DFT results

Compound & Space group & System & Functional & Remark & Result & expt. \\
\hline
LiAlTe2 & #122 & - & r²SCAN+rVV10 & - & computed least direct gap 2.66 eV & - \\
HgTl2Te & #166 & - & HSE06 & - & computed least direct gap 1.25 eV; computed band gap with spin-orbit coupling 0.00 eV & - \\
LiGaS2 & Pna21 & (010) surface & r2SCAN & - & ionization potential 6.61 eV & - \\
V3Cr3Ge2 & #155 & spin-unpolarized & r2SCAN & - & volume 12.4 Å³ per atom & - \\
Bi3TaO7 & C2221 & - & a fit to the RPA's screening (on r²SCAN's bands) & - & inverse range of the screening 1.32 Å⁻¹ & - \\
(10-10) BaSnGe3O9 surface & #188 & - & r2SCAN & may be polar & surface energy 1.35 J/m² & - \\
(001) K2Hg3Ge2Se8 surface & #41 & - & r²SCAN+rVV10 & may be polar & surface energy 0.43 J/m² & - \\
3C-SiC & F-43m & (331) surface & r2SCAN & may be polar & surface energy 3.73 J/m² & SiC (hexagonal, P63mc): mean surface energy = 3 J/m² \\
Sr2Ac2O5 & #64 & - & HSE06 & - & net magnetic moment 0.00 μB per atom & - \\
(110) LaRuSi3 surface & #107 & - & r2SCAN & - & surface energy 1.36 J/m² & - \\
Cd2ZnS3 & #36 & neutral point defect V_Cd & r²SCAN+rVV10 & - & change of the net moment by a vacancy 0.00 μB & - \\
Mg2TaIr3 & #164 & - & r2SCAN & - & shear modulus 120 GPa; Young's modulus 302 GPa & - \\
LiMgTa2N4 & I-4m2 & - & r2SCAN & - & formation energy -1.28 eV per atom & - \\
KAu4Sn2 & I-4c2 & (310) surface & r2SCAN & - & surface energy 0.47 J/m² & - \\
(010) BaCuO2 surface & #63 & - & r2SCAN & - & ionization potential 2.60 eV & - \\
KNa3Al4Te6 & #12 & - & r²SCAN+rVV10 & - & shear modulus 15 GPa; Young's modulus 38 GPa & - \\